Calculated properties

| Crystal | Case | Theory | Remark | Result |
|---|---|---|---|---|
| pristine TiN(100) | reaction LaCp3 → C15H14La* + H* (by C-H scission, on the surface's metal atoms; LaCp3 = tris(cyclopentadienyl)lanthanum) at a full inhibitor layer of aniline (bound by aniline → C6H6N* + ½ H2; 4.5 per nm²), 1.78 nm² cell | optB88-vdW//r2SCAN+rVV10 | not checked against measurements; its electronic state is in doubt; other bonds change too | activation barrier (from the adsorbed state) 3.09 eV |
| wurtzite CoO(0001) with 5.7 bridging OH per nm² (a model of cobalt's native oxide) | trimethoxy(propyl)silane adsorbed, 1.40 nm² cell, gas at 10 Pa | transition-state theory on r2SCAN+rVV10 | not checked against measurements; includes a rearrangement of the surface | log10 of the equilibrium fractional coverage by the intact molecule, ignoring reactions (250 °C) -4.6 |
| bare (110) face of tungsten | reaction Mo(CO)6 → Mo(CO)5* + CO* at a full inhibitor layer of (dimethylamino)dimethyl(octyl)silane (bound by SiMe2(nOct)(NMe2) → SiC11H26N* + CH3*; 1.3 per nm²), less one molecule per cell,, 1.48 nm² cell, gas at 10 Pa | transition-state theory on optB88-vdW//r2SCAN+rVV10 | not checked against measurements; an upper limit; with estimated vibrations | log10 of the reaction probability per collision (250 °C) 0.0 |
| bare (0001) face of ruthenium | tris(acetylacetonato)rhodium adsorbed on a full inhibitor layer of (dimethylamino)trimethylsilane (bound by SiMe3(NMe2) → SiC5H14N* + ½ H2; 1.9 per nm²), 1.57 nm² cell | rev-vdW-DF2//r2SCAN+rVV10 | not checked against measurements | molecular adsorption energy (negative if bound) -0.75 eV |